DFT results

formula & symmetry & case & functional & remark & result \\
\hline
CoSi$_2$ (cobalt disilicide) & Fm-3m, #225 & substrate-free layer, 1.84 nm thick, parallel to the (111) plane, 18 atomic layers, both faces Si-terminated and cut 0.77 Å above the next Co layer, with 8.2 H atoms/nm² adsorbed in an ordered layer on the top face & PBEsol on rescaled r²SCAN geometries & this method missed its lab check on elements' work functions & average work function of the top and bottom surfaces 4.71 eV \\
Mo (molybdenum) & Im-3m, #229 & freestanding 0.86-nm-diameter nanowire oriented along the [111] direction, 10 atoms per repeat & r2SCAN & this method missed its lab check on elements' work functions; magnetic here, unlike the bulk, perhaps spuriously & electron work function 4.01 eV \\
cyclopentadienyl adsorbates on platinum (111) & - & 1.29 nm² cell & rev-vdW-DF2 & at best metastable in rev-vdW-DF2; a forced packing, past saturation & work function of the adsorbate-covered surface at 3.9 per nm² 3.90 eV; layer-averaged Bader charge of the adsorbates at a surface density of 3.9 nm⁻² -0.09 e \\
NH$_2$ overlayer on Ir(211) & - & 1.09 nm² cell & rev-vdW-DF2 & - & work function of the adsorbate-covered surface at 0.9 per nm² 4.97 eV; layer-averaged Bader charge of the adsorbates at a surface density of 0.9 nm⁻² -0.22 e; work function of the adsorbate-covered surface at 3.7 per nm² 3.51 eV; layer-averaged Bader charge of the adsorbates at a surface density of 3.7 nm⁻² -0.26 e; work function of the adsorbate-covered surface at 5.5 per nm² 2.81 eV; layer-averaged Bader charge of the adsorbates at a surface density of 5.5 nm⁻² -0.28 e \\
S/Cu(111) with 18.2 S atoms nm⁻² adsorbed on the originally clean surface & - & 0.66 nm² cell & r²SCAN+rVV10 & a rebuilt layer, which a real surface needn't reach; this method missed its lab check on level shifts & φ 5.69 eV; work function shift with respect to the unmodified surface 0.74 eV \\
Ru (elemental ruthenium) & P6$_3$/mmc, #194 & substrate-free layer, 0.7 nm thick, parallel to the (10-10) plane, 6 atomic layers, both faces Ru-terminated and cut 0.78 Å above the next layer, with 8.7 Cl atoms/nm² adsorbed in an ordered layer on the top face & RPBE on rescaled r²SCAN geometries & this method missed its lab check on elements' work functions & average work function of the top and bottom surfaces 4.88 eV \\
rearranged form of bare C54-TiSi2(001), after adsorbing 15.3 H per nm² & - & 1.57 nm² cell & RPBE//r²SCAN+rVV10 & a rebuilt layer, which a real surface needn't reach & φ 4.06 eV; work function shift with respect to the unmodified surface -0.24 eV \\
RuAl (ruthenium monoaluminide) & Pm-3m, #221 & substrate-free layer, 0.78 nm thick, parallel to the (111) plane, 9 atomic layers, both faces Al-terminated, with 6.5 F atoms/nm² adsorbed in an ordered layer on the top face & PBEsol on rescaled r²SCAN geometries & this method missed its lab check on elements' work functions & average work function of the top and bottom surfaces 5.07 eV \\
layer of Cl adatoms on the Si-terminated (110) surface of Mo$_3$Si & - & 1.35 nm² cell & rev-vdW-DF2 & the surface itself rearranges; at best metastable in rev-vdW-DF2; may be far too high, as forms that rebuild the surface were set aside & work function of the adsorbate-covered surface at 13.3 per nm² 5.62 eV; layer-averaged Bader charge of the adsorbates at a surface density of 13.3 nm⁻² -0.65 e \\